Calculated properties

ThCo(010) (Cmcm), no spin
functional: r2SCAN+rVV10
surface energy: 1.21 J/m2

K2Li3InS4 (P4222)
functional: PBEsol
energy of formation: -1.19 eV/atom